Calculated properties

1. Sb2Te3, Te recoil, tetradymite structure, primary knock-on atom coordinated by 6 Sb, 140-atom simulation cell at 0 K with the r2SCAN+rVV10 lattice, recoil roughly parallel to one bond, toward the neighbour (about 3° off), 3° from the nearest bond direction, 132° from [0001], straight-line path passing 0.2 Å from the Sb atom 3.2 Å ahead, single 9.09 eV recoil event: r2SCAN molecular dynamics time of maximum E_pot 229.1 fs, PKA displacement at the potential energy maximum 0.57 Å, shortest Sb-Sb interatomic distance in the supercell during the trajectory 3.55 Å, minimum Sb–Te pair separation r_min attained in the simulation box 2.14 Å, shortest Te-Te interatomic distance in the supercell during the trajectory 2.36 Å
2. AlSb in F-43m, Al recoil, 144-atom simulation box at 0 K, individual trajectory at recoil energy 7.57 eV, 4 bonded Sb neighbours, impulse along [0.34 0.92 -1] at 49° to the direction towards one of them, Al atom 4.2 Å forward along the recoil axis and 1.1 Å off it: r2SCAN molecular dynamics time of maximum E_pot 170.9 fs, PKA displacement at the potential energy maximum 4.73 Å, shortest Al-Al interatomic distance in the supercell during the trajectory 2.58 Å, minimum Al–Sb pair separation r_min attained in the simulation box 2.22 Å, shortest Sb-Sb interatomic distance in the supercell during the trajectory 3.44 Å
3. HfO2, Hf recoil, baddeleyite-type P2_1/c (a < b < c, β = 99°), 7-fold coordinated by O, 192 atoms, T = 0 K, PKA direction [-1 0.71 -0.52], 22° from the direction toward a bonded neighbour, passing 0.8 Å from the O atom 4.9 Å ahead, one run at E_PKA = 32.6 eV: r2SCAN molecular dynamics time of maximum E_pot 125.0 fs, PKA displacement at the potential energy maximum 2.70 Å, shortest Hf-Hf interatomic distance in the supercell during the trajectory 2.14 Å, minimum Hf–O pair separation r_min attained in the simulation box 1.68 Å, shortest O-O interatomic distance in the supercell during the trajectory 1.99 Å